When an In atom (bonded to 5 O; to 4 O without the defect; 2.72 Å from the defect) at interstitial H (charge +1; as a hydroxyl; nearest metals Ga at 2.5 Å, Zn at 2.6 Å, Zn at 2.7 Å, In at 2.7 Å and Zn at 3.1 Å) in amorphous InGaZnO4 is calculated with LAK on r2SCAN geometries (remark: such values missed their lab check, which had only other elements; a learned potential made the glass), the ¹¹⁵In quadrupolar coupling constant C_Q is -373 MHz.